Calculated properties

We ran transition-state theory on HSE06-D3(BJ)//r²SCAN+rVV10 on (3-aminopropyl)triethoxysilane adsorbed on amorphous HfO2 with 6.7 OH per nm² (1.19 nm² cell) (remark: not checked against measurements; one patch of a glass that a learned potential made) and found that its Arrhenius activation energy of molecular desorption at 250 °C is 2.11 eV, its log10 k_des (k_des in s⁻¹) for desorption of the intact molecule at 150 °C is -4.0, its log10 k_des (k_des in s⁻¹) for desorption of the intact molecule at 250 °C is 0.8, its log10 k_des (k_des in s⁻¹) for desorption of the intact molecule at 350 °C is 4.1 and its log10 k_des (k_des in s⁻¹) for desorption of the intact molecule at 450 °C is 6.4.

We ran transition-state theory on optB88-vdW//r²SCAN+rVV10 on (tert-butylimido)tris(dimethylamido)tantalum adsorbed on non-crystalline Si3N4 with 4.3 surface NH2 and 4.3 surface NH per square nanometer (1.16 nm² cell) (remark: not checked against measurements; crowded by its periodic images; one patch of a glass that a learned potential made; the slab has a lower form) and found that its Arrhenius activation energy of molecular desorption at 250 °C is 1.25 eV, its log10 k_des (k_des in s⁻¹) for desorption of the intact molecule at 150 °C is 4.4, its log10 k_des (k_des in s⁻¹) for desorption of the intact molecule at 250 °C is 7.3, its log10 k_des (k_des in s⁻¹) for desorption of the intact molecule at 350 °C is 9.2 and its log10 k_des (k_des in s⁻¹) for desorption of the intact molecule at 450 °C is 10.6.

We ran transition-state theory on optB88-vdW//r²SCAN+rVV10 on Mo(CO)6 adsorbed on amorphous SiO2 dried to 1.4 free OH per nm², with strained Si atoms exposed (1.45 nm² cell) (remark: not checked against measurements; one patch of a glass that a learned potential made; the slab has a lower form) and found that its Arrhenius activation energy of molecular desorption at 250 °C is 0.72 eV, its log10 k_des (k_des in s⁻¹) for desorption of the intact molecule at 150 °C is 8.5, its log10 k_des (k_des in s⁻¹) for desorption of the intact molecule at 250 °C is 10.2, its log10 k_des (k_des in s⁻¹) for desorption of the intact molecule at 350 °C is 11.3 and its log10 k_des (k_des in s⁻¹) for desorption of the intact molecule at 450 °C is 12.1.

We ran transition-state theory on rev-vdW-DF2//r²SCAN+rVV10 on (1-ethyl-1,4-cyclohexadiene)(ethylbenzene)ruthenium adsorbed on a full inhibitor layer of acetylacetone (enol) (bound by Hacac → C5H7O2* + ½ H2; 2.5 per nm²) on bare Ru(0001) (1.57 nm² cell) (remark: not checked against measurements; with estimated vibrations) and found that its Arrhenius activation energy of molecular desorption at 250 °C is 0.80 eV, its log10 k_des (k_des in s⁻¹) for desorption of the intact molecule at 150 °C is 9.6, its log10 k_des (k_des in s⁻¹) for desorption of the intact molecule at 250 °C is 11.4 and its log10 k_des (k_des in s⁻¹) for desorption of the intact molecule at 350 °C is 12.6.

When bis(cyclopentadienyl)dihydridomolybdenum adsorbed on a full inhibitor layer of bis(dimethylamino)dimethylsilane (bound by SiMe2(NMe2)2 + H* → SiC4H12N* + C2H7N; 1.8 per nm²), less one molecule per cell, on amorphous Al2O3 with 7.2 OH/nm² (1.11 nm² cell) is calculated with transition-state theory on optB88-vdW//r²SCAN+rVV10 (remark: not checked against measurements; one patch of a glass that a learned potential made; the slab has a lower form; with estimated vibrations), the Arrhenius activation energy of molecular desorption at 250 °C is 1.18 eV, the log10 k_des (k_des in s⁻¹) for desorption of the intact molecule at 150 °C is 3.0, the log10 k_des (k_des in s⁻¹) for desorption of the intact molecule at 250 °C is 5.7 and the log10 k_des (k_des in s⁻¹) for desorption of the intact molecule at 350 °C is 7.5.

We ran transition-state theory on rev-vdW-DF2//r²SCAN+rVV10 on Hf(NO3)4 adsorbed on a full inhibitor layer of acetic acid (bound by AcOH → C2H3O2* + ½ H2; 7.4 per nm²) on clean W(110) surface (1.48 nm² cell) (remark: not checked against measurements; its electronic state is in doubt; the adsorbed precursor is ionized, so this holds only at about one per cell; with estimated vibrations) and found that its Arrhenius activation energy of molecular desorption at 250 °C is 0.78 eV, its log10 k_des (k_des in s⁻¹) for desorption of the intact molecule at 150 °C is 8.3, its log10 k_des (k_des in s⁻¹) for desorption of the intact molecule at 250 °C is 10.1 and its log10 k_des (k_des in s⁻¹) for desorption of the intact molecule at 350 °C is 11.3.

We ran transition-state theory on ωB97M-V//r²SCAN+rVV10 on bis(ethylcyclopentadienyl)ruthenium adsorbed on a full inhibitor layer of butanal (bound by butanal + H* → C4H9O*; 3.0 per nm²) on hydroxylated monoclinic ZrO2(-111), with 4.5 bridging OH per nm² (1.33 nm² cell) (remark: not checked against measurements; with estimated vibrations) and found that its Arrhenius activation energy of molecular desorption at 250 °C is 0.74 eV, its log10 k_des (k_des in s⁻¹) for desorption of the intact molecule at 150 °C is 9.4, its log10 k_des (k_des in s⁻¹) for desorption of the intact molecule at 250 °C is 11.1 and its log10 k_des (k_des in s⁻¹) for desorption of the intact molecule at 350 °C is 12.2.

We ran transition-state theory on rev-vdW-DF2//r²SCAN+rVV10 on MoOF4 adsorbed on a full inhibitor layer of (dimethylamino)trimethylsilane (bound by SiMe3(NMe2) → SiC5H14N* + ½ H2; 2.0 per nm²), less one molecule per cell, on clean Mo(110) surface (1.54 nm² cell) (remark: not checked against measurements; its electronic state is in doubt; with estimated vibrations) and found that its Arrhenius activation energy of molecular desorption at 400 °C is 3.70 eV, its log10 k_des (k_des in s⁻¹) for desorption of the intact molecule at 250 °C is -18.5, its log10 k_des (k_des in s⁻¹) for desorption of the intact molecule at 400 °C is -10.5 and its log10 k_des (k_des in s⁻¹) for desorption of the intact molecule at 550 °C is -5.5.